DFT results

Calculations on tetragonal V2MoO6(100) surface (P4_2/mnm) (9.3 Å thick) with PET-OMat-S (machine-learned potential) yield a γ_surf of 1.11 J/m^2. With HSE06, we obtain for the (010) surface of IrPdSi2 (P21/m) (10.5 Å film) (remark: doubtful: it includes the strain energy of another functional's geometry) a γ_surf of 1.98 J/m^2. Calculations on tetragonal Ti2Ag(100) surface (I4/mmm) (7.3 Å thick) with r²SCAN+D3(BJ) yield a γ_surf of 2.45 J/m^2. Calculations on hexagonal Zr3Ir2PdAl3(10-10) surface (P-62m) (18.5 Å thick) with r²SCAN+SOC (remark: doubtful: it includes the strain energy of another functional's geometry) yield a γ_surf of 2.28 J/m^2. With HSE06, we obtain for cubic MgPd2Cu(110) surface (Fm-3m) (10.7 Å thick) (remark: doubtful: it includes the strain energy of another functional's geometry) a γ_surf of 1.31 J/m^2. Calculations on monoclinic Fe3Si4(010) surface (C2/m) (7.2 Å thick) with HISS (remark: doubtful: it includes the strain energy of another functional's geometry) yield a γ_surf of 1.50 J/m^2. With r2SCAN, we obtain for the (010) surface of HgZn2Te3 (Cc) (6.6 Å film) a γ_surf of 0.25 J/m^2. With r2SCAN, we obtain for the (010) surface of AgInTiS3 (Cmcm) (7.6 Å film) a γ_surf of 0.47 J/m^2.